DFT-r2SCAN run on V₂GaSn (P-1, #2) finished: magnetic moment = 0.00 Bohr magnetons per atom
DFT-r2SCAN run on Cu₄IrO₄ (Fmmm, #69) finished: magnetic moment = 0.00 Bohr magnetons per atom
DFT-r2SCAN run on Fe₃Co₂ (R-3m, #166) finished: magnetic moment = 2.39 Bohr magnetons per atom
r2SCAN+rVV10 run on MgScSbO₅ (Cc, #9) finished: magnetic moment = 0.00 Bohr magnetons per atom
DFT-r2SCAN run on Zr₃O₂ (P3₁21, #152) finished: magnetic moment = 0.00 Bohr magnetons per atom
DFT-r2SCAN run on BaLaO₂ (P-6m2, #187) finished: magnetic moment = 0.00 Bohr magnetons per atom
DFT-r2SCAN run on ThWN₃ (Pnma, #62) finished: magnetic moment = 0.00 Bohr magnetons per atom
r2SCAN+U run on W3O8 (P2/c) finished: magnetic moment = 0.00 Bohr magnetons per atom
DFT-r2SCAN run on Cu6ZnSn (I41/amd) finished: magnetic moment = 0.00 Bohr magnetons per atom
r2SCAN+U run on FeMoO₄ (ferrous molybdate) (P2/c, #13) finished: magnetic moment = 0.00 Bohr magnetons per atom
DFT-r2SCAN run on SrTi2H6 (P63/mmc) finished: magnetic moment = 0.00 Bohr magnetons per atom
DFT-r2SCAN run on LaCoGe₂ (Cmcm, #63) finished: magnetic moment = 0.00 Bohr magnetons per atom
r2SCAN+U run on Fe₂MoO₆ (Cmc2₁, #36) finished: magnetic moment = 0.00 Bohr magnetons per atom
DFT-r2SCAN run on WGa₉ (Pbam, #55) finished: magnetic moment = 0.00 Bohr magnetons per atom
DFT-r2SCAN run on Cu5ScO4 (P2/c) finished: magnetic moment = 0.00 Bohr magnetons per atom
r2SCAN+rVV10 run on GaP₃N₆ (P2₁, #4) finished: magnetic moment = 0.00 Bohr magnetons per atom
r2SCAN+rVV10 run on Ti₅Te₆ (P-3m1, #164) (remark: the magnetic order is undecided) finished: magnetic moment = 0.01 Bohr magnetons per atom
r2SCAN+U+rVV10 run on FeWO₃F₃ (R3, #146) finished: magnetic moment = 0.00 Bohr magnetons per atom
r2SCAN+U run on LiFeAsO₄ (lithium iron(II) arsenate) (I-4, #82) (remark: the magnetic order is undecided) finished: magnetic moment = 0.57 Bohr magnetons per atom
DFT-r2SCAN run on Ti₂FeRh₂Sn₂ (P-4m2, #115) finished: magnetic moment = 0.00 Bohr magnetons per atom
r2SCAN+rVV10 run on GeAs₂S₅ (P2/c, #13) finished: magnetic moment = 0.00 Bohr magnetons per atom
r2SCAN+U run on NaCu₂ScF₈ (C2/m, #12) (remark: the magnetic order is undecided) finished: magnetic moment = 0.00 Bohr magnetons per atom
DFT-PBEsol run on MnFe2B (Pnma) finished: magnetic moment = 0.91 Bohr magnetons per atom
r2SCAN+rVV10 run on Ag₅BiSeS₃ (P2₁, #4) finished: magnetic moment = 0.00 Bohr magnetons per atom
DFT-r2SCAN run on CdFe2Te4 (I-4) finished: magnetic moment = 0.00 Bohr magnetons per atom
DFT-r2SCAN run on YCr (Pbcm, #57) finished: magnetic moment = 0.33 Bohr magnetons per atom
DFT-r2SCAN run on MgPt₄Hg₃ (I4/mmm, #139) finished: magnetic moment = 0.00 Bohr magnetons per atom
DFT-r2SCAN run on Cs3LiAg2Bi2 (C2/m) finished: magnetic moment = 0.00 Bohr magnetons per atom
DFT-r2SCAN run on Fe₇Al₈ (P4/mmm, #123) finished: magnetic moment = 0.11 Bohr magnetons per atom
r2SCAN+rVV10 run on BiNbO₅ (Immm, #71) finished: magnetic moment = 0.00 Bohr magnetons per atom
DFT-r2SCAN run on Nb₅V₂N₈ (Cmcm, #63) (remark: the magnetic order is undecided) finished: magnetic moment = 0.21 Bohr magnetons per atom
DFT-r2SCAN run on ScMgNi5 (R3) finished: magnetic moment = 0.19 Bohr magnetons per atom